Calculated properties

cubic iridium (space group Fm-3m), unsupported nanowire of diameter 0.57 nm with its axis along [111], made, 12-atom repeat unit | DFT (r2SCAN) (remark: not checked against measurements; magnetic here, unlike the bulk, perhaps spuriously) | excess energy over the bulk crystal (0 K): 2.021 eV/atom | excess energy per nominal surface area (0 K): 3.24 J/m²
clean C54-TiSi2(001), reaction [C2H3O2]* + Hf(NMe2)4 → NMe2* + [C2H3O2]Hf(NMe2)3* (Hf(NMe2)4 = tetrakis(dimethylamido)hafnium) at a full inhibitor layer of acetic acid (bound by AcOH → C2H3O2* + H*; 3.2 per nm²), less one molecule per cell,, 1.57 nm² supercell | r2SCAN+rVV10 (remark: not checked against measurements; the slab has a lower form) | reaction energy (from the separated reactants to the adsorbed products): -1.26 eV
free pair of neutral beryllium and chlorine atoms, zero of energy at infinitely separated atoms, lowest electronic state obtained | scalar-relativistic PBE0 (remark: not checked against measurements) | interaction energy (0.3 Å apart): 769.3 eV | interaction energy (0.35 Å apart): 540.8 eV | interaction energy (0.4 Å apart): 387.8 eV | interaction energy (0.45 Å apart): 284.3 eV | interaction energy (0.5 Å apart): 213.4 eV | interaction energy (0.6 Å apart): 129.1 eV
splitting of surface-bound CoF into adsorbed cobalt and fluorine atoms on Co(0001) | RPBE//rev-vdW-DF2 | activation barrier from the adsorbed reactant: 0.91 eV
lutetium-doped wurtzite GaN (33.3% of cation sites), (0001) growth plane, +1% biaxial strain, one quasi-random Ga32Lu16N48 simulation cell, free of domain walls | DFT (r2SCAN) (remark: not checked against measurements) | elastic constant C11: 251 GPa | elastic constant C12: 123 GPa | elastic constant C13: 114 GPa | elastic constant C33: 209 GPa | elastic constant C44: 76 GPa
amorphous Ga-Zn oxide (Ga:Zn = 5:1), Ga atom (neighbours O at 1.82, 1.83, 1.88 and 2.03 Å; nearest metal Ga at 2.73 Å; 1.92 Å from the defect) at an O vacancy (charge +2; the missing O was bonded to 3 Ga and 1 Zn; nearest metals Ga at 1.9 Å, Zn at 2.4 Å, Ga at 2.4 Å, Ga at 2.5 Å and Ga at 3.2 Å) | DFT (r2SCAN) (remark: not checked against measurements; a learned potential made the glass; without the cell's charged background, about 0.2 eV higher per unit of positive charge; with the core hole its sign may differ) | initial-state Ga 1s binding-energy shift (relative to its element's mean in the defect-free film): 1.07 eV | initial-state Ga 1s binding-energy shift (relative to the same atom without the defect): 0.89 eV
free-standing (001) slab of tetragonal (P42/nmc) HfO2 with 2 cation layers, each surface loses 2 O per 25 Å² cell and gains 2 F per O lost, hkl referred to a 3.6 × 3.6 × 5.2 Å cell | r2SCAN+rVV10 (remark: not checked against measurements; the film left that phase as it relaxed, and what it became depends on the search) | effective coordination number in cation layer 1 (counted from the surface, mean of both faces): 7.0
tetragonal molybdenum disilicide (space group I4/mmm), substrate-free layer, 1.19 nm thick, parallel to the (101) plane, atomic layers: 12, termination: Si on Mo (both surfaces), as-cut outer layer spacing: 0.99 Å | DFT (r2SCAN) | density of states at the Fermi level: 0.413 states/(eV atom)
rocksalt magnesia, La_Mg center, net charge +1 per defect, number density 1 x 10^20/cm^3, scattering by free charge carriers excluded | r2SCAN + T-matrix and Boltzmann transport (remark: this method missed its lab check on dopants that give free carriers) | mean phonon-defect scattering rate from the mass change alone (2 THz): 3.6 ns⁻¹ | mean phonon-defect scattering rate from the mass change alone (3 THz): 65 ns⁻¹ | mean phonon-defect scattering rate from the mass change alone (4 THz): 460 ns⁻¹ | mean phonon-defect scattering rate from the mass change alone (6 THz): 59 ns⁻¹ | mean phonon-defect scattering rate from the mass change alone (8 THz): 28 ns⁻¹ | mean phonon-defect scattering rate from the mass change alone (12 THz): 21 ns⁻¹
bare W(110) slab, MoOF4 adsorbed on a full inhibitor layer of acetic acid (bound by AcOH → C2H3O2* + ½ H2; 7.4 per nm²), less one molecule per cell,, 1.48 nm² supercell | transition-state theory on rev-vdW-DF2//r2SCAN+rVV10 (remark: not checked against measurements; the inhibitors move aside, over an unknown barrier; with estimated vibrations) | Arrhenius activation energy of molecular desorption (400 °C): 0.94 eV | log10 of the rate constant of molecular desorption in s⁻¹ (250 °C): 9.4 | log10 of the rate constant of molecular desorption in s⁻¹ (400 °C): 11.5 | log10 of the rate constant of molecular desorption in s⁻¹ (550 °C): 12.7
amorphous InGaZnO4 (a-InGaZnO4), O atom (bonded to 1 Ga and 3 Zn; 2.74 Å from the defect) at an O vacancy holding one H (charge +1; as H on metal; the missing O was bonded to 2 In and 2 Zn; nearest metals Zn at 1.9 Å, In at 2.0 Å, In at 2.4 Å, Zn at 2.5 Å and Zn at 3.8 Å) | DFT (r2SCAN) (remark: such values missed their lab check; a learned potential made the glass; the sign means little, as η is near 1) | quadrupole coupling C_Q of ¹⁷O: 3.63 MHz | field-gradient asymmetry η: 0.96
ZrO2 (Pca2₁) doped with Ce at 6.25% of the cation sublattice, biaxially strained (0%) (111) film, one Zr30Ce2O64 special quasi-random supercell, monodomain state, direction 1 the long axis and direction 3 the polar axis, with P measured from fluorite | DFT-PBEsol (remark: not checked against measurements) | piezoelectric constant d33,f of a clamped film (along its normal): -2.68 pm/V